Calculated properties

According to PET-OMat-S (machine-learned potential), Au1 Ta2 Zn1 (No. 123) has a lowest optical phonon frequency at Γ (imaginary shown as negative) of 80.48 cm⁻¹. At the r2SCAN+SOC level, Ag2 Ge1 Hg1 S1 Se3 (No. 8) (remark: doubtful: it includes the strain energy of another functional's geometry) shows a formation energy per atom of -0.3 eV/atom. At the BEEF-vdW level, B2 Co2 Hf1 (No. 139) shows a V/N of 10 A^3/atom. According to PET-OMat-S (machine-learned potential), In3 Rh2 (No. 164) (uniaxial strain ∥ [0001]: -1.6%) has a lowest optical phonon frequency at Γ (imaginary shown as negative) of 101.1 cm⁻¹.